According to r²SCAN, interstitial O near the interface of SiO2 on 4H-SiC(1-100) (0.1 Å into the amorphous SiO2 from interface 2, bonded to 1 C + 2 Si at charge +2, bonded to 2 Si at charge -2) (remark: one site in one model; one charge is only metastable; its rebonding leaves an atom further out short of a bond; its depth differs with its charge; the same calculation in HSE06 missed its lab check) has an ε(0/-1) − E_VBM, 4H-SiC of 2.74 eV.